formula; functional; remark; thermochemical threshold energy at 0 K [eV]
reaction MoO₂I(g) + e⁻ → MoO₂⁻(g) + I(g); CCSD(T)//ωB97X-D3(BJ); "not checked against measurements; some of this molecule's thresholds have a large triples correction"; 1.17
BCl₂ + O⁻ channel of DEA to gaseous BOCl₂; ωB97M-V//ωB97X-D3(BJ); not checked against measurements; 4.44